First-principles data

- amorphous In-Ga-Zn-O (In:Ga:Zn = 3:1:1), In atom (bonded to 5 O at 2.09 to 2.21 Å), defect-free, melt-quenched sample 4: r2SCAN with semicore states (remark: such values missed their lab check, which had only other elements; a learned potential made the glass) ¹¹⁵In nuclear quadrupole coupling constant (C_Q) 259 MHz
- InGaZnO4 with an amorphous structure, In atom (bonded to 6 O; 3.93 Å from the defect) at interstitial H (charge -1; as H on metal; nearest metals Ga at 1.8 Å, In at 2.0 Å, Ga at 2.9 Å, In at 2.9 Å and In at 3.0 Å): DFT-r2SCAN (remark: such values missed their lab check, which had only other elements; a learned potential made the glass; usually not the lowest form at this charge) ¹¹⁵In nuclear quadrupole coupling constant (C_Q) 105 MHz, EFG tensor asymmetry 0.71
- amorphous InZnO_x (In/Zn = 1/3), In atom (bonded to 5 O at 2.06 to 2.29 Å), defect-free, melt-quenched sample 3: r2SCAN with semicore states (remark: such values missed their lab check, which had only other elements; a learned potential made the glass) ¹¹⁵In nuclear quadrupole coupling constant (C_Q) -205 MHz
- amorphous InGaO_x (In/Ga = 1/1), In atom (bonded to 6 O; 3.92 Å from the defect) at interstitial H (charge -1; as H on metal; nearest metals In at 1.8 Å, Ga at 2.1 Å, In at 2.3 Å, Ga at 3.3 Å and In at 3.4 Å): DFT-r2SCAN (remark: such values missed their lab check, which had only other elements; a learned potential made the glass; usually not the lowest form at this charge) ¹¹⁵In nuclear quadrupole coupling constant (C_Q) -222 MHz, EFG tensor asymmetry 0.58